DFT results

1. AlGaS3 in No. 9: PBE mean distance from S to its 2 nearest neighbours 2.290 Å